Formula  Space group  Method  Result
BaCaPdSr2  #123  r2SCAN  computed energy band gap 0.00 eV
ordered Cd0.2Mg0.4Zn0.4S0.2Te0.8  #8  MACE-MPA-0 (machine-learned potential)  Voigt–Reuss–Hill shear modulus 16.57 GPa; isotropic Young's modulus in the Voigt–Reuss–Hill (VRH) scheme 43.94 GPa; max. Γ phonon freq. (computed cell) 301.8 cm^-1; formation energy referenced to the Imm2 phases of CdZn4STe4 and CdMg4STe4 10.72 meV atom⁻¹; ν_VRH 0.326; longitudinal wave speed cL in a polycrystal 3.774 km/s